Computed values

formula	case	functional	remark	¹⁴N Fermi contact hyperfine constant [MHz]	nitrogen-14 anisotropic hyperfine parameter (A∥ − a)/2 [MHz]	¹⁴N nuclear quadrupole coupling constant [MHz]	∫(ρ↑ − ρ↓) dV over the atom's Voronoi cell [electrons]
wurtzite aluminum nitride	Zn_Al-Mg_Al, charge +1, spin 3/2, about C1 symmetry, nucleus: N with 3 Al at 1.89 to 1.92 Å and 1 Zn at 2.07 Å, 6.12 Å from the atom with the most spin	DD-PBE0 on HSE06 geometries	the ground state is unsure	4.69	8.00	4.67	0.507